Calculations on FeNiPt$_2$ (P4/mmm, no. 123) with r²SCAN yield a formation energy per atom of -0.23 eV per atom.
Calculations on La3BiTe2 (P-3m1) with r²SCAN+rVV10 yield a formation energy per atom of -1.67 eV per atom.
Calculations on Bi$_2$PbTe$_4$ (R$\bar{3}$m, no. 166) with HSE06+D3 yield a formation energy per atom of -0.29 eV per atom. Experimentally, it has a formation enthalpy of -150 kJ/mol, or -0.222 eV/atom.
Calculations on HoYRu$_2$B$_4$ (Pmn2$_1$) with r²SCAN yield a formation energy per atom of -0.67 eV per atom.
Calculations on Ga$_4$LiMg$_2$ (I4/mmm, no. 139) with r²SCAN yield a formation energy per atom of -0.12 eV per atom.
With r²SCAN, we obtain for LaAsO4 (I41/amd) a formation energy per atom of -2.59 eV per atom. Measurements on LaAsO4 (P21/c) find a formation enthalpy of -1556.9 kJ/mol, or -2.6894 eV/atom (298 K).
Calculations on TlYS4 (I4/mcm) with r²SCAN+rVV10 yield a formation energy per atom of -1.15 eV per atom.
With HSE06, we obtain for Sc$_2$(CH$_2$O$_2$N)(OCN)(OH)$_3$F (P1, no. 1) a formation energy per atom of -1.70 eV per atom.
Calculations on CHf$_2$Tl MAX phase with r²SCAN yield a formation energy per atom of -0.73 eV per atom.
With r²SCAN, we obtain for V5ReSi2 (P-4m2) a formation energy per atom of -0.59 eV per atom.
With r²SCAN, we obtain for scandium iodide (R$\bar{3}$c, no. 167) a formation energy per atom of -1.35 eV per atom. In the lab, ScI3 (R-3) shows a formation enthalpy of -531.7 kJ/mol (298 K).
With r²SCAN, we obtain for S$_2$Sc$_2$Se$_2$Te$_3$Y$_2$ (P$\bar{1}$, no. 2) a formation energy per atom of -1.75 eV per atom.
Calculations on NiAs-type MgTe (P63/mmc) with r²SCAN+rVV10 yield a formation energy per atom of -1.01 eV per atom. Measurements on MgTe (phase not stated) find a formation enthalpy of -50 kcal/mol, or -1.08 eV/atom (298 K).
With r²SCAN, we obtain for zircon scandium vanadate a formation energy per atom of -3.14 eV per atom.
With r²SCAN+U, we obtain for NiO$_5$Pd$_4$ (Cccm, no. 66) a formation energy per atom of -0.74 eV per atom.
With r²SCAN+rVV10, we obtain for BaAgP (P63/mmc) a formation energy per atom of -0.89 eV per atom.